* Ba2OTe [No. 156], external pressure of 3 GPa: SevenNet-0 (machine-learned potential) lowest optical phonon at the zone centre (negative if imaginary) 30.43 cm⁻¹
* AlInS3 [No. 155]: SCAN calculated smallest direct gap 2.362 eV